Computed values

Calculations on a (001)-oriented surface of monoclinic Pt2Ni3 (C2/m) (t_film = 8.4 Å) with MEAM (force field) yield a surface formation energy of 2.04 J m⁻².
With PBE+D3(BJ), we obtain for CaAgAs (P63/mmc) (remark: doubtful: it includes the strain energy of another functional's geometry) a heat of formation of -0.78 eV atom⁻¹.
Calculations on rhombohedral ordered Na0.5Li0.5Ta0.5Nb0.5O3 (R3) with SevenNet-l3i5 (machine-learned potential) yield an elastic modulus C44 of 35.86 GPa, a highest Γ-point phonon frequency of the simulation cell of 886.0 cm-1, an excess enthalpy over a mechanical mixture of R3 NaLiTa2O6 and R3 NaLiNb2O6 of 1.853 meV/atom, a Poisson's ratio (Voigt–Reuss–Hill average) of 0.274, a longitudinal acoustic velocity (polycrystalline average) of 5.205 km s⁻¹ and a transverse wave speed c_T in a polycrystalline solid of 2.904 km s⁻¹.
Calculations on Bi replacing Ge (site 1 of 2) in orthorhombic ordered Sn0.25Ge0.5Si0.25O2 (Cmm2) (1-in-4 replacement) with WC yield a theoretical widest DOS gap near the Fermi level E_F of 0.671 eV and a theoretical energy separation between the highest filled and lowest empty states of 0.000 eV.
Calculations on the (001) surface of FeSi-type RuSi (P213) (4.7 Å film) with PBEsol yield an E_vac − E_F of 4.71 eV.
Calculations on Se replacing I (4-fold site) in orthorhombic caesium triiodide (Pnma) (1-in-24 replacement) with PBEsol yield an a-axis lattice constant of 10.64 Å, a cell parameter along the b axis of 6.818 Å, a cell length c of 10.25 Å, an average nearest-neighbor distance at the 2-coordinate dopant site of 2.758 Å and a per-atom volume change ΔV/V_0 of -0.025 %.
With PBE, we obtain for a neutral vacant O site (site 1 of 6) in monoclinic ordered W0.5Mo0.5O3 (Pm) (32-atom supercell, referenced to the pure elements) (remark: doubtful: it includes the strain energy of another functional's geometry) a formation energy E_f of 2.42 eV.
Calculations on Si replacing P (next to 1 B) in rhombohedral Al3B2P2As3 (R3m) (1-in-6 replacement) with PBE yield an a-axis lattice constant of 3.719 Å, a cell length c of 46.97 Å, a d_avg (doped site to nearest atom) of 1.996 Å and a per-atom volume change ΔV/V_0 of 0.452 %.
With optB88-vdW, we obtain for a neutral O vacancy (3-fold site) in Hf3TiO8 (I-42m) (24-atom cell, from the pure elements) a formation energy E_f of 6.52 eV.
With PET-MAD-S 1.6 (machine-learned potential), we obtain for a (110)-oriented surface of tetragonal Rb4HCl3 (P4/mmm) (t_film = 12.9 Å) a surface formation energy of 0.13 J m⁻².
Calculations on a sheet of AlGaTeSe with PBE0@PBE (remark: doubtful) yield an IP of 5.87 eV.
With r2SCAN, we obtain for the (010) surface of Cd5SeTe4 (R3m) (6.8 Å film) (remark: doubtful: it includes the strain energy of another functional's geometry) a surface formation energy of 0.29 J m⁻².
Calculations on a neutral vacant Si site (site 1 of 2) in triclinic silicon(IV) oxide (P-1) (36-atom simulation cell) with HSE06@PBE yield a theoretical widest DOS gap near the Fermi level E_F of 3.889 eV, a theoretical energy separation between the highest filled and lowest empty states of 2.127 eV and a total spin magnetic moment of the cell of 4 μ_B. Experimentally, undoped SiO2 (amorphous, fused silica) has a band gap of 8.9 eV.
With PET-OMAD-S (machine-learned potential), we obtain for Sc replacing Hf in rhombohedral CaHfAs2 (R-3m) (in-plane biaxial strain of -0.5%, (0001) orientation (pseudocubic {111}), 1-in-7 substitution) a substitution energy E_sub of -0.22 eV.
Calculations on a (0001)-oriented surface of hexagonal TaSi (P6_3/mmc) (t_film = 4.9 Å) with LDA yield an E_vac − E_F of 5.03 eV.
With PBE, we obtain for Hg replacing In (site 2 of 2) in monoclinic ordered In0.4Ga0.4Al0.2Sb (Cm) (1-in-6 replacement) a substitution energy E_sub of 0.67 eV.
Calculations on the (001) surface of rock-salt HfN (Fm-3m) (11.2 Å film) with PBEsol yield a surface formation energy of 1.73 J m⁻².
With rev-vdW-DF2, we obtain for a neutral vacant Te site (site 1 of 7) in trigonal ordered MoSe0.25Te1.75 (P3m1) (36-atom simulation cell) an average outward displacement of the defect's nearest neighbors of 0.190 Å and a maximum host-atom displacement Δr_max of 0.295 Å.
With PBE, we obtain for orthorhombic Ca2Ti2O5S (Amm2) (remark: doubtful) a m_h* (harmonic average over directions) of 0.968 m_e.
Calculations on a (11-20)-oriented surface of CuPt-type In0.5Ga0.5P (t_film = 4.1 Å) with HSE06@PBE yield a theoretical bandgap energy of 2.61 eV. Experimentally, bulk In0.5Ga0.5P (CuPt-ordered, R3m) has a band gap of 1.8 eV (298 K, approximate, spontaneously ordered sample).
Calculations on a (010)-oriented surface of rhombohedral ordered In0.8Al0.2P0.6Sb0.4 (R3m) (t_film = 6.4 Å) with PBEsol yield an E_vac − E_CBM of 4.67 eV.
With vdW-DF-cx, we obtain for a (100)-oriented surface of tetragonal hafnium(IV) oxide (t_film = 5.3 Å) an IP of 4.61 eV.
Calculations on Sn replacing In in trigonal Sc2InN3 (P-3m1) (1-in-6 replacement) with PBE yield a substitution energy E_sub of 0.30 eV.
Calculations on a (100)-oriented surface of tetragonal WGeSi (I4mm) (t_film = 4.9 Å) with PBE yield a DOS within ~0.2 eV of E_F of 0.482 states/eV per atom.